According to vdW-DF-cx, orthorhombic CaY2O4 (space group #63) (remark: doubtful: it includes the strain energy of another functional's geometry) has a formation energy of -3.61 eV/atom.

At the DFT-LDA level, tetragonal ZrGaTl2 (space group #139) shows a density of states within about 0.2 eV of the Fermi level of 0.314 states/eV per atom and a mean Fermi velocity of 7.274 10⁵ m/s.

At the BLYP level, Ga7As4Sb3 (space group R3m) (on the lattice of Al7As4Sb3) shows a calculated band gap of 0.00 eV.

According to DFT (PBEsol), InGa5P4As2 (space group P3m1) (remark: without LO-TO splitting) has a highest zone-center phonon of 371 cm-1.

According to DFT (PBEsol), In5AlN6 (space group P31m) (remark: doubtful: two programs disagree under PBEsol) has a formation energy of -0.23 eV/atom.

According to DFT (r2SCAN), LiTiRhPb (space group F-43m) (+0.5% uniaxial strain along [001]) has a lowest optical phonon at the zone centre (negative if imaginary) of 160.9 cm⁻¹, a mean electronic relative permittivity of 21.22 and a long-wavelength refractive index (mean over directions) of 4.606.

According to DFT (r2SCAN), hexagonal Ti2S (space group #194) (cell parameters taken from Hf2S) has a lowest optical phonon at the zone centre (negative if imaginary) of 93.75 cm⁻¹.

According to PET-MAD-S 1.6+D3(BJ) (machine-learned potential), rhombohedral ordered Na0.5Li0.5CoO2 (space group #166) (superlattice, 1/1 stacking) has a shear modulus (Hill average) of 96.38 GPa, a Young's modulus (Hill average) of 239.1 GPa, an elastic constant C11 of 347.3 GPa, an elastic constant C12 of 97.07 GPa, an elastic constant C13 of 69.08 GPa and an elastic constant C33 of 243.8 GPa.

At the DFT (r2SCAN) level, Nb10AgAu (space group C2/m) shows a volume of 17.9 Å³/atom.

At the HISS level, monoclinic HfSnS3Se (space group #6) (cell parameters taken from TiSnS3Se) shows a calculated band gap of 0.70 eV.

At the PET-OMAD-S (machine-learned potential) level, LaNbSi3 (space group P63/mmc) (remark: without LO-TO splitting) shows a highest zone-center phonon of 489 cm-1.

At the DFT-LDA level, cubic CaSiO3 perovskite (space group Pm-3m) shows a lowest optical phonon at the zone centre (negative if imaginary) of 225.5 cm⁻¹, a mean electronic relative permittivity of 3.821, a long-wavelength refractive index (mean over directions) of 1.955 and a birefringence (extraordinary less ordinary index) of 0.000. Experiment gives CaSiO3 (wollastonite, P-1) a refractive index of 1.632 (at 589 nm, single listed value). Experiment gives CaSiO3 (wollastonite, triclinic, P-1) a size of the birefringence of 0.014 (at 589 nm, natural mineral).